First-principles data

formula & symmetry & theory & enthalpy of formation [eV per atom] \\
\hline
PdCuAl$_{2}$ & P4/mmm & rev-vdW-DF2 & -0.51 \\
Ta3Nb5Mo4 & I4/mmm & optB88-vdW & -0.10 \\
V$_{4}$ZnCuC$_{2}$ & P-6m2 & PET-MAD-S 1.6 (machine-learned potential) & -0.38 \\
Zr3SSe5 & P31m & r2SCAN+D3(BJ) & -1.63 \\
NbWGeC$_{3}$ & P3m1 & PET-MAD-S 1.6 (machine-learned potential) & 0.35 \\
BaNiGe & Pnma & GAM & -0.17 \\
Bi$_{5}$SbAs$_{3}$Se$_{3}$ & Cm & DFT-r2SCAN & -0.06 \\
CaRh$_{2}$Ge$_{2}$ & I4/mmm & DFT (LDA) & -0.85 \\
Ge$_{2}$O$_{3}$ & P2$_{1}$/c & MACE-MPA-0 (machine-learned potential) & -1.49 \\
MgYSn$_{2}$ & I4/mmm & PET-OMat-S (machine-learned potential) & -0.45 \\
HgCd$_{6}$SeTe$_{6}$ & R3m & DFT-r2SCAN & -0.52 \\
CdBe$_{5}$S$_{5}$Se & P3m1 & optB86b-vdW & -1.01 \\